Simulation summary

[r²SCAN molecular dynamics] originally bare wurtzite ZnO(10-10) on which O has been replaced by 2 F at 4.5 per nm², recoil ejection of ZnF from the surface, collective outward-normal kick to ZnF including bridging ligands, 1 Zn-O, 4 Zn-F and 1 F-Zn surface bonds, Zn 0.88 Å below the highest atom, 1.34 nm² cell, 0 K (remark: not checked against measurements): estimated residual outward kinetic energy of ZnF2 after escape, for a recoil energy of 12 eV = 4.99 eV